Calculated properties

We ran DFT (r2SCAN) on Bᵢ diffusion in HfC [Fm3̄m, #225] (at the highest-energy saddle point for 3D diffusion, B coordinated by 2 C) (remark: rough, from a coarse k-mesh) and found that its defect relaxation volume is 10.3 Å3.
When a Si atom (bonded to N and 3 C) of intact adsorbed SiMe3(NMe2) on pristine InP(110) (adsorbed at a surface density of 0.68 × 10¹⁴ per cm²) is calculated with PBEsol ΔSCF on r²SCAN+rVV10 geometries (remark: not checked against measurements), the Si 2p3/2 XPS chemical shift vs. Si bonded to N and 3 C in gas-phase DMATMS is 0.17 eV.
When a Zn atom (neighbours O at 1.87, 1.91 and 1.93 Å; nearest metal In at 3.05 Å; 1.96 Å from the defect) at an O vacancy with one H 4.2 Å away (charge 0; as H on metal; the missing O was bonded to 1 In and 2 Ga; the metals nearest to the vacant site are In at 1.9 Å, Zn at 2.0 Å, In at 2.4 Å, In at 2.5 Å and Ga at 3.4 Å) in amorphous indium gallium zinc oxide with an atomic ratio of In:Ga:Zn = 4:1:1 is calculated with HSE06 on r²SCAN geometries (remark: a learned potential made the glass; the structure isn't a minimum in HSE06; this form is never the stable one in HSE06), the site-projected s spin magnetisation (PAW sphere) is 0.003 electrons, the on-site p spin magnetisation within the PAW radius is 0.016 electrons and the d contribution to the atomic spin moment inside the PAW sphere is 0.016 electrons.
When an Zn atom inserted into amorphous W₂C (inserted into the largest voids, then relaxed, average over sites) is calculated with RPBE on r²SCAN geometries (remark: the same calculation in r2SCAN missed its lab check; a learned potential made the glass; the glass settled further at some sites; some hops don't start from their lowest state; single hops understate the barrier to diffusion), the min E_m (single hop) is 2.11 eV and the saddle-point energy of the lowest-barrier hop relative to bulk Zn is 3.39 eV.
We ran r²SCAN-D4//ωB97X-D3(BJ) on gaseous Re(SiCl3)Cl4 (remark: the singlet is spin-contaminated, so the true gap may be twice this; strong spin-orbit coupling is left out) and found that its spin-state splitting (singlet minus triplet) is 31.8 kJ/mol.
When the reaction SiH3CH3* → CH3* + SiH3* on Ni/Si-terminated NiSi(111) precovered with 5.2 CH3 per nm² (slab cell with a surface area of 1.16 nm²) is calculated with optB88-vdW//rev-vdW-DF2 (remark: not checked against measurements), the energy change of the surface reaction, each species adsorbed on its own is 0.54 eV.
When a pair made of a calcium atom occupying a gallium lattice site and a vacant gallium site (CaGa–VGa) in monoclinic Ga₂O₃ (4-fold O-coordinated Ga site (mean distance 1.84 Å) and 6-fold O-coordinated Ga site (mean distance 2.00 Å), total magnetic moment 0 μB for q = -2 and 1 μB for q = -3, metastable configuration for q = -2) is calculated with HISS (remark: one charge is never the lowest (negative U); may be a broken-symmetry spin state; the pair isn't bound at some charges; an unsure charge correction; this method missed its lab check), the (-2/-3) thermodynamic transition level above the valence band edge is 2.29 eV and the (-2/-3) thermodynamic transition level below the conduction band edge is 3.10 eV.
We ran HSE06-D3(BJ)//r²SCAN+rVV10 on the etch step (*N)2(*NH)SiF + HF(g) + H2O(g) → (*N)2SiF2···*NH2 + H2O(g) (HF adding across the Si-N back bond (to *NH), with H2O as the proton's relay) on NH₂/NH-terminated β-Si₃N₄(0001) (6.0 and 6.0 nm⁻², respectively) (1.50 nm² slab cell) (remark: r2SCAN+rVV10 missed its lab check on barriers; a lower path may exist) and found that its activation barrier relative to the adsorbed state is 1.57 eV, its transition-state energy relative to the separated reactants is 0.26 eV, its reverse activation energy from an intermediate is 0.94 eV and its overall barrier including desorption (largest rise from any state to a later one) is 1.57 eV.
When a sodium atom occupying a gallium lattice site (NaGa) in hexagonal GaN (charge state +1, 3 unpaired electrons, free-carrier scattering neglected, defect concentration 1 × 10²⁰ cm⁻³, directionally averaged) is calculated with HSE06 (partly with r²SCAN force constants) + T-matrix and Boltzmann transport (remark: the same calculation in r2SCAN missed its lab check on dopants that give free carriers; the defect's scattering is probably a little low; leaves out scattering by the defect's spin or reorientation; the change in the bonds probably reaches beyond the atoms calculated; from a small supercell, whose images affect the defect strongly), the lattice contribution to thermal conductivity at 300 K including boundary scattering with L_b = 20 nm is 15.0 W m⁻¹ K⁻¹, the lattice contribution to thermal conductivity at 300 K including boundary scattering with L_b = 100 nm is 28.6 W m⁻¹ K⁻¹ and the lattice contribution to thermal conductivity at 300 K including boundary scattering with L_b = 1000 nm is 47.2 W m⁻¹ K⁻¹.
When a surface Si atom (bonded to H and 2 Si, and to O of the adsorbate; 1.5 Å below the adsorbate-free surface's top heavy atom) beside reacted SO2 (inserted into a surface Si-Si bond) on Si(100)-(2×1) slab with one OH at the same end of every dimer in a row and one H at the opposite end (adsorbed at a surface density of 0.85 × 10¹⁴ per cm²) is calculated with HSE06 ΔSCF on r²SCAN+rVV10 geometries (remark: its lab check passed, but had no case like this; the surface is metastable, as it has a lower form; other products may be lower), the Si 2p3/2 BE (vs. E_vac of the adsorbate-free surface, one-point calibration to experiment) is 104.81 eV and the binding energy offset of the silicon 2p3/2 photoemission peak from the substrate's own peak is 1.12 eV.
We ran PBEsol ΔSCF on r²SCAN+rVV10 geometries on a surface Ti atom (bonded to 8 Si, and to I of the adsorbate; level with the adsorbate-free surface's top heavy atom; one of 2 alike) beside intact adsorbed TiI4 on clean C54-TiSi₂(001) (adsorbed at a surface density of 0.64 × 10¹⁴ per cm²) (remark: its lab check passed, but had no case like this; the thin slab distorts; the surface is metastable, as it has a lower form; partly dissociated, with a bond stretched by over 18%; its calibration, in a metal, may not carry over) and found that its BE(Ti 2p3/2) relative to the Fermi edge with single-line experimental calibration is 453.94 eV.
We ran RPBE on fcc Rh symmetric tilt Σ5 (210)/[001] GB with Pd solute (one solute per 0.81 nm² of boundary area) (remark: only its sign in r2SCAN was checked against measurements) and found that its Rice-Wang embrittlement energy per solute atom, signed negative for embrittlers and positive for cohesion enhancers, solute at its lowest-energy site on either fracture surface is -0.40 eV.
When tin diffusing by the vacancy mechanism in Al₃Ni₂ [P3̄m1, #164] (replacing aluminum, with an aluminum-site vacancy as its partner) is calculated with DFT (r2SCAN) (remark: this method missed its lab check; an upper bound), the Q at fixed vacancy concentration is 0.68 eV.
We ran hybrid DFT (HSE06) on a vanadium atom occupying an aluminum lattice site in α-Al₂O₃ [R3̄c, #167] (charge -1, spin 3/2, about C3 symmetry, nucleus: Al with 6 O at 1.88 to 1.96 Å, 2.63 Å from the atom with the most spin) and found that its ²⁷Al quadrupolar coupling constant is 1.50 MHz, its asymmetry of the EFG tensor is 0.00, its Voronoi spin population of the atom is 0.006 electrons, its l = 0 projected spin population in the atom's PAW sphere is -0.001 electrons and its integrated d spin density inside the atomic PAW sphere is 0.002 electrons.
When HCOOH adsorbed on Ir(211) precovered with 1.6 hfac per nm² (1.82 nm² cell, hfac: hexafluoroacetylacetonate) is calculated with optB88-vdW//rev-vdW-DF2 (remark: the same calculation in rev-vdW-DF2 missed its lab check on clean surfaces; the clean surface's cell may differ in width), the adsorption energy difference from the bare surface (positive if weaker) is -0.32 eV.
We ran PBEsol ΔSCF on r²SCAN geometries on a pair made of a calcium atom occupying an yttrium lattice site and a vacant oxygen site (CaY–VO) in cubic Y₂O₃ (charge -1, on the Y site with 6 O at 2.28 Å, atom: Y with 5 O at 2.22 to 2.37 Å, 2.3 Å from the defect) (remark: such values missed their lab check, which had only other elements) and found that its Y 3d binding energy shift with respect to the corresponding site in the pristine bulk is -0.84 eV and its Y 3d binding energy minus its site-averaged value in the defect-free lattice is -0.87 eV.
We ran hybrid DFT (HSE06) on a pair made of a sulfur atom occupying an oxygen lattice site and a copper interstitial defect (S_O–Cuᵢ) in baddeleyite-type HfO₂ (charge 0, spin 1/2, on the O site with 3 Hf at a mean 2.08 Å, about C1 symmetry, nucleus: Cu with 2 O at 1.98 to 2.31 Å, 1 S at 2.20 Å and 4 Hf at 2.65 to 2.84 Å, part of the defect and with the most spin) (remark: transition-metal guests' couplings missed their lab check; this charge is never the stable one) and found that its smallest-magnitude principal value of the ⁶³Cu hyperfine tensor is 2036 MHz, its principal value of A(⁶³Cu) with the second-largest magnitude is 2062 MHz, its principal copper-63 hyperfine component of greatest magnitude is 2181 MHz and its ⁶³Cu Fermi contact term due to core polarisation is 11.0 MHz.
We ran PW6B95-D3(BJ)//ωB97X-D3(BJ) on the reaction of MoOCl₃F with HF to form MoOCl₂F₂ and HCl in the gas phase (remark: the same calculation in ωB97M-V missed its lab check on transition metals' reaction enthalpies) and found that its 298 K reaction enthalpy is -13.2 kJ/mol.
We ran RPBE//rev-vdW-DF2 on the surface reaction Mo(C₆H₆)₂_ads → Mo(C₆H₆)_ads + C₆H₆_ads on Mo(321) with an O precoverage of 10.8 × 10¹⁴ atoms/cm² (slab cell with a surface area of 1.67 nm²) (remark: includes a transfer of charge that depends on the cell, and is probably overstated; an adsorbed state may be short-lived; it may split as it lands; the barrier may be far too high, as the top wasn't joined to the reactant; no saddle, as the path falls straight to the products) and found that its energy barrier of the proposed pathway from the adsorbed reactant is 3.36 eV.
We ran ωB97X-D3(BJ) on gaseous WF5(NiPr2) (name: (diisopropylamido)pentafluorotungsten) and found that its minimum W–F distance between central atom and ligand is 1.854 Å, its longest W–F distance from the central atom to a ligand is 1.884 Å, its r(W-N) is 1.910 Å, its smallest F–W–F valence angle is 86 degrees, its largest F–W–F bond angle is 176 degrees and its smallest F–W–N valence angle is 90 degrees.
We ran rev-vdW-DF2 on an ordered monolayer of the carboxylic acid C12H24O2 (R-COOH → RCOO* + H*, R = undecyl, H* on a surface anion) on clean AlN(101̄0) (molecular coverage 4.32 nm⁻², 2 per periodic cell) (remark: this kind of calculation missed its lab check; such changes were mostly too negative) and found that its surface-dipole contribution to the work function change on coating (vacuum-level step, no band bending) is -0.58 eV.
We ran B3LYP-D4/C-PCM on the second transition state in the aqueous cleavage of the Si-O bond of SiH(GeH3)2-OH (a cluster model of SiGe) by water (3 further explicit waters, in pure water, associative path; at this point: Si-O breaks and 2 H transfers) and found that its distance between the central Si and the leaving O is 1.810 Å and its magnitude of the unstable-mode frequency is 596 cm-1.
When gaseous SiMe3(hfac) (name: (hexafluoroacetylacetonato)trimethylsilane) is calculated with ωB97M-V//ωB97X-D3(BJ), the cation total energy change from the neutral's equilibrium geometry to its own (a weakly bound complex of fragments) is -1.53 eV and the anion relaxation energy (E_relaxed − E_neutral geometry) is -0.56 eV.
We ran DFT (r2SCAN) on an O atom (bonded to 1 Ga and 2 Zn; 2.96 Å from the defect) at an O vacancy (charge 0; the missing O was bonded to 1 Ga and 3 Zn; nearest metals Zn at 1.7 Å, Zn at 1.8 Å, Zn at 1.9 Å, Ga at 3.0 Å and Zn at 3.2 Å) in amorphous Ga-Zn oxide (Ga:Zn = 1:2) (remark: not checked against measurements; a learned potential made the glass; includes a lasting rearrangement of the glass; with the core hole its sign may differ) and found that its O 1s BE shift (initial state only) vs. mean O BE of the defect-free film is -0.53 eV and its initial-state O 1s core-level binding energy shift relative to the same atom in the defect-free structure is -0.12 eV.
We ran RPBE//r²SCAN+rVV10 on the etch step (*C)3Si• + HF(g) → (*C)3SiF + H(g) (the dangling bond taking F from HF) on H-terminated 4H-SiC(0001) (one H per surface Si atom) (A_cell = 0.98 nm²) (remark: not checked against measurements; on the hexagonally stacked one of this polytype's two terraces) and found that its E_ads of the reactant (negative if bound) is -0.07 eV, its reaction energy from separated reactants to separated products is -0.29 eV and its adsorbed product complex energy with respect to the isolated reactants is 0.06 eV.
When an ordered monolayer of the carboxylic acid C19H38O2 (R-COOH → RCOO* + ½ H2, R = octadecyl) on bare θ-TaN(0001), ending in Ta is calculated with optB88-vdW on rev-vdW-DF2 geometries (remark: this kind of calculation missed its lab check; at one density or more, a carboxylate has bent over, and binds through its carbon too; at one density or more, a packing with broken molecules is lower, so the layer may not last), the SAM packing density with the lowest energy per adsorbate (3.84 vs 4.48 vs 5.38) is 3.84 molecules/nm².
When an O atom (bonded to H and C; donating an H bond to O) of intact adsorbed CF3COOH on clean anatase-TiO₂(101) slab (adsorbed at a surface density of 0.86 × 10¹⁴ per cm²) is calculated with PBEsol ΔSCF on r²SCAN+rVV10 geometries (remark: its lab check passed, but had no case like this), the O 1s BE (vs. E_vac of the adsorbate-free surface, one-point calibration to experiment) is 539.00 eV and the binding energy offset of the oxygen 1s photoemission peak from the substrate's own peak is 3.33 eV.
We ran DFT (r2SCAN) on an O atom (bonded to 2 In and 1 Ga; 2.70 Å from the defect) at interstitial H (charge -1; as H on metal; nearest metals In at 1.8 Å, Ga at 2.9 Å, Ga at 3.0 Å, Ga at 3.2 Å and Ga at 3.3 Å) in amorphous In-Ga oxide (In:Ga = 1:1) (remark: such values missed their lab check; a learned potential made the glass; usually not the lowest form at this charge) and found that its oxygen-17 quadrupolar coupling C_Q is 5.54 MHz and its asymmetry η_Q of the quadrupole coupling tensor is 0.59.
We ran DFT (r2SCAN) on an O atom (neighbours Zn at 1.88 Å (which has 4 O), In at 2.03 Å (5 O), In at 2.08 Å (5 O); 2.62 Å from the defect) at an O vacancy holding one H (charge +1; as H on metal; the missing O was bonded to 3 In; nearest metals In at 2.0 Å, In at 2.3 Å, In at 2.3 Å, Zn at 3.0 Å and In at 3.4 Å) in amorphous In-Zn oxide (In:Zn = 5:1) (remark: not checked against measurements; a learned potential made the glass; without the cell's charged background, about 0.2 eV higher per unit of positive charge; with the core hole its sign may differ) and found that its O 1s BE shift (initial state only) vs. mean O BE of the defect-free film is -0.09 eV and its initial-state O 1s core-level binding energy shift relative to the same atom in the defect-free structure is 0.59 eV.
When a tungsten atom occupying a zirconium lattice site (WZr) in monoclinic ZrO₂ [P2₁/c, #14] (charge 0, spin 1, about C1 symmetry, nucleus: O with 1 W at 2.12 Å and 3 Zr at 2.15 to 2.26 Å, 2.12 Å from the atom with the most spin) is calculated with DD-PBE0 on HSE06 geometries, the isotropic ¹⁷O HFCC is -0.33 MHz, the uniaxial hyperfine constant b of the oxygen-17 nucleus (A∥ = a + 2b) is -2.73 MHz, the ¹⁷O nuclear quadrupole coupling e²Qq/h is -1.98 MHz and the Voronoi spin population of the atom is 0.059 electrons.
We ran TASK on r²SCAN geometries on GaAlAs₂ (P-4m2) with a substitutional Mg concentration of 6.8×10²⁰/cm³ (6.25% of Al lattice sites) (atomically ordered alloy, neutral dopants on a regular lattice, r2SCAN cell of the dopant-free crystal, SOC off) (remark: the same calculation in HSE06 missed its lab check) and found that its computed ΔE_g on doping (host-like band edges) is -0.027 eV.
When perovskite LaLuO3 ((111) film at +2% biaxial strain, space group P21/c, pseudocubic axes a ≤ b ≤ c) is calculated with DFT (LDA) (remark: the same calculation in PBEsol on the r2SCAN+rVV10 structure missed its lab check), the high-frequency dielectric constant along a is 4.71, the high-frequency dielectric constant along b is 4.71 and the high-frequency relative permittivity parallel to the c axis is 4.51.